DFT results

At the r2SCAN meta-GGA level, AlCo (Pm$\bar{3}$m) (biaxial tension, ε$_{xx}$ = ε$_{yy}$, σ$_{zz}$ = 0, z ⊥ (100)) (remark: run without spin, though a magnetic state lies lower at the highest stress) shows a Co–Co bond length (most elongated bond, biaxial strain ε = 0%) of 2.820 Å, a Co–Co bond length (most elongated bond, biaxial strain ε = 0.8%) of 2.842 Å, a Co–Co bond length (most elongated bond, biaxial strain ε = 2%) of 2.876 Å and a Co–Co bond length (most elongated bond, biaxial strain ε = 4%) of 2.933 Å.